Calculated properties

| Compound | Space group | Method | Remark | Result |
|---|---|---|---|---|
| FeMnCo2Ni8 | P-31m, #162 | r2SCAN | - | ρ 8.874 g/cm³; mean NN distance 2.473 Å; length of lattice vector a 4.316 Å; c-axis length 8.098 Å; mean nearest-neighbour (NN) distance of cobalt for a coordination number of 12 2.488 Å; mean nearest-neighbour (NN) distance of manganese for a coordination number of 12 2.502 Å |
| Cu3TaSSe3 | R3m | r2SCAN | - | ρ 5.971 g/cm³; mean NN distance 2.365 Å; length of lattice vector a 7.892 Å; c-axis length 9.909 Å; mean nearest-neighbour (NN) distance of copper for a coordination number of 4 2.429 Å |
| Bi3As5Se12 | Pm | HSE06 | - | ρ 5.642 g/cm³; mean NN distance 2.512 Å; length of lattice vector a 11.23 Å; unit-cell parameter b 3.852 Å; c-axis length 13.27 Å; conventional-cell β 90.18 degrees |
| Ni4Fe4CoPd5 | Pm, #6 | PBEsol | - | ρ 10.04 g/cm³; mean NN distance 2.511 Å; length of lattice vector a 4.523 Å; unit-cell parameter b 2.618 Å; c-axis length 14.74 Å; conventional-cell β 96.11 degrees |
| Zr4Co5RhNi6 | Fmmm, #69 | PBEsol | - | ρ 9.072 g/cm³; mean NN distance 2.594 Å; length of lattice vector a 7.402 Å; unit-cell parameter b 7.497 Å; c-axis length 14.71 Å; mean nearest-neighbour (NN) distance of rhodium for a coordination number of 12 2.644 Å |
| Nb2Pt2S4Te3Se | P1, #1 | r²SCAN+D3(BJ) | - | ρ 7.251 g/cm³; mean NN distance 2.470 Å; length of lattice vector a 6.990 Å; unit-cell parameter b 7.011 Å; c-axis length 7.145 Å; mean nearest-neighbour (NN) distance of selenium for a coordination number of 3 2.614 Å |
| PdPtGe2S8 | C2/m, #12 | HSE06+D3 | - | ρ 5.030 g/cm³; mean NN distance 2.360 Å; length of lattice vector a 11.32 Å; unit-cell parameter b 6.900 Å; c-axis length 8.120 Å; conventional-cell β 132.9 degrees |
| Zr3VCo2 | Fmm2, #42 | r2SCAN | - | ρ 7.339 g/cm³; mean NN distance 2.627 Å; length of lattice vector a 5.292 Å; unit-cell parameter b 8.639 Å; c-axis length 8.758 Å; mean nearest-neighbour (NN) distance of vanadium for a coordination number of 15 3.056 Å |
| BaSrCu2O3 | P-1, #2 | HSE06 | - | ρ 4.748 g/cm³; mean NN distance 1.981 Å; length of lattice vector a 6.867 Å; unit-cell parameter b 6.875 Å; c-axis length 6.828 Å; mean nearest-neighbour (NN) distance of barium for a coordination number of 3 2.565 Å |
| MgCd2 | Fmmm, #69 | r2SCAN | - | ρ 6.529 g/cm³; mean NN distance 3.076 Å; mean nearest-neighbour (NN) distance of cadmium for a coordination number of 14 3.286 Å |
| VIn3Ga | R-3m, #166 | r2SCAN | - | ρ 6.534 g/cm³; mean NN distance 2.651 Å; length of lattice vector a 8.992 Å; c-axis length 5.065 Å; mean nearest-neighbour (NN) distance of gallium for a coordination number of 2 2.532 Å; mean nearest-neighbour (NN) distance of indium for a coordination number of 2 2.729 Å |
| RbAgAu2Se2 | C2/m, #12 | HSE06 | - | ρ 6.340 g/cm³; mean NN distance 2.657 Å; length of lattice vector a 10.15 Å; unit-cell parameter b 6.449 Å; c-axis length 5.974 Å; conventional-cell β 93.60 degrees |
| Ni2Co5Ru3 | Amm2, #38 | PBEsol | - | ρ 10.59 g/cm³; mean NN distance 2.483 Å; length of lattice vector a 3.553 Å; unit-cell parameter b 3.548 Å; c-axis length 17.80 Å; mean nearest-neighbour (NN) distance of ruthenium for a coordination number of 12 2.526 Å |
| TaAlCo3Cu | R3m, #160 | r2SCAN | - | ρ 9.885 g/cm³; mean NN distance 2.488 Å; length of lattice vector a 4.713 Å; c-axis length 11.75 Å; mean nearest-neighbour (NN) distance of cobalt for a coordination number of 6 2.366 Å; mean nearest-neighbour (NN) distance of copper for a coordination number of 6 2.384 Å |
| Pb5GeSe6 | P-62m, #189 | r2SCAN | - | ρ 7.707 g/cm³; mean NN distance 2.981 Å; length of lattice vector a 7.228 Å; c-axis length 7.536 Å; mean nearest-neighbour (NN) distance of lead for a coordination number of 6 3.088 Å; mean nearest-neighbour (NN) distance of germanium for a coordination number of 6 2.924 Å |
| Ca4MnCoTa2O12 | P-1, #2 | r2SCAN | - | ρ 5.929 g/cm³; mean NN distance 2.030 Å; length of lattice vector a 5.384 Å; unit-cell parameter b 5.533 Å; c-axis length 7.784 Å; mean nearest-neighbour (NN) distance of manganese for a coordination number of 6 1.950 Å |
| Na6AsPS8 | Pm, #6 | HSE06 | - | ρ 1.954 g/cm³; mean NN distance 2.332 Å; length of lattice vector a 6.803 Å; unit-cell parameter b 8.518 Å; c-axis length 7.336 Å; conventional-cell β 90.26 degrees |
| TaIr2RuSi2 | I4mm, #107 | r2SCAN | - | ρ 14.62 g/cm³; mean NN distance 2.533 Å; length of lattice vector a 4.062 Å; c-axis length 19.89 Å; mean nearest-neighbour (NN) distance of ruthenium for a coordination number of 13 2.710 Å; mean nearest-neighbour (NN) distance of iridium for a coordination number of 13 2.737 Å |
| TaV5N10 | Cm, #8 | r2SCAN | - | ρ 5.437 g/cm³; mean NN distance 1.847 Å; length of lattice vector a 9.640 Å; unit-cell parameter b 3.756 Å; c-axis length 9.715 Å; conventional-cell β 91.54 degrees |
| CuAg3In4Te8 | Cm, #8 | r2SCAN | - | ρ 5.820 g/cm³; mean NN distance 2.712 Å; length of lattice vector a 12.80 Å; unit-cell parameter b 9.170 Å; c-axis length 9.076 Å; conventional-cell β 90.02 degrees |
| Cr2Co5NiS8 | I-4m2, #119 | r2SCAN | - | ρ 4.481 g/cm³; mean NN distance 2.164 Å; length of lattice vector a 7.196 Å; c-axis length 10.21 Å; mean nearest-neighbour (NN) distance of nickel for a coordination number of 4 2.222 Å; mean nearest-neighbour (NN) distance of cobalt for a coordination number of 4 2.182 Å |
| La2Ru4Al3InB2 | I4mm | r2SCAN | - | ρ 7.207 g/cm³; mean NN distance 2.398 Å; length of lattice vector a 5.994 Å; c-axis length 11.54 Å; mean nearest-neighbour (NN) distance of aluminum for a coordination number of 6 2.649 Å; mean nearest-neighbour (NN) distance of indium for a coordination number of 6 2.779 Å |
| Ba4SrAu2O8 | I4/mmm, #139 | HSE06 | - | ρ 7.550 g/cm³; mean NN distance 2.256 Å; length of lattice vector a 8.556 Å; c-axis length 6.964 Å; mean nearest-neighbour (NN) distance of barium for a coordination number of 8 2.781 Å; mean nearest-neighbour (NN) distance of strontium for a coordination number of 8 2.772 Å |
| CdIn2SnAs3P | Cm, #8 | r2SCAN | - | ρ 5.368 g/cm³; mean NN distance 2.581 Å; length of lattice vector a 8.593 Å; unit-cell parameter b 8.588 Å; c-axis length 7.374 Å; conventional-cell β 125.4 degrees |
| Al6SO2Se6 | Imm2, #44 | HSE06 | - | ρ 3.252 g/cm³; mean NN distance 2.077 Å; length of lattice vector a 11.02 Å; unit-cell parameter b 11.49 Å; c-axis length 5.643 Å; mean nearest-neighbour (NN) distance of sulfur for a coordination number of 2 2.178 Å |
| Fe2Co4SiGe3 | Pmm2 | PBEsol | - | ρ 8.152 g/cm³; mean NN distance 2.363 Å; length of lattice vector a 3.711 Å; unit-cell parameter b 4.905 Å; c-axis length 6.639 Å; mean nearest-neighbour (NN) distance of germanium for a coordination number of 6 2.415 Å |
| Mn4NiPd3 | I4/mmm, #139 | PBEsol | not the ground state | ρ 8.982 g/cm³; mean NN distance 2.632 Å; length of lattice vector a 5.747 Å; c-axis length 6.690 Å; mean nearest-neighbour (NN) distance of palladium for a coordination number of 12 2.712 Å; mean nearest-neighbour (NN) distance of nickel for a coordination number of 12 2.712 Å |
| Ta3NbS8 | R-3m | r²SCAN+D3(BJ) | - | ρ 6.242 g/cm³; mean NN distance 2.463 Å; length of lattice vector a 6.732 Å; c-axis length 18.15 Å; mean nearest-neighbour (NN) distance of tantalum for a coordination number of 6 2.463 Å; mean nearest-neighbour (NN) distance of niobium for a coordination number of 6 2.478 Å |
| Sc6MgZnO2 | Fm-3m, #225 | r2SCAN | - | ρ 3.782 g/cm³; mean NN distance 2.389 Å; length of lattice vector a 8.825 Å; mean nearest-neighbour (NN) distance of zinc for a coordination number of 12 3.120 Å; mean nearest-neighbour (NN) distance of magnesium for a coordination number of 12 3.120 Å |
| Rb2Na2Cu2SbP | Pm | PBEsol | - | ρ 3.963 g/cm³; mean NN distance 2.739 Å; length of lattice vector a 5.626 Å; unit-cell parameter b 5.442 Å; c-axis length 7.241 Å; conventional-cell β 110.1 degrees |
| Sc2Ti6As3P | Amm2, #38 | r2SCAN | - | ρ 5.282 g/cm³; mean NN distance 2.661 Å; length of lattice vector a 5.259 Å; unit-cell parameter b 5.259 Å; c-axis length 14.39 Å; mean nearest-neighbour (NN) distance of arsenic for a coordination number of 9 2.695 Å |
| La2Cu2Al5Ga | Amm2, #38 | r2SCAN | - | ρ 5.204 g/cm³; mean NN distance 2.595 Å; length of lattice vector a 6.036 Å; unit-cell parameter b 6.035 Å; c-axis length 10.68 Å; mean nearest-neighbour (NN) distance of gallium for a coordination number of 4 2.634 Å |